Computed values

AuInS2 (P63/mmc), at 300 K; r²SCAN; cubic forces at classical thermal displacements percent of harmonic 20; four phonon percent of heat carrying phonons scattering 11; tunnelling percent of conductivity 1
tetragonal KMnSb (potassium manganese antimonide) (No. 129), at 300 K; r²SCAN+rVV10; cubic forces at classical thermal displacements percent of harmonic 22; four phonon percent of heat carrying phonons scattering 8; tunnelling percent of conductivity 2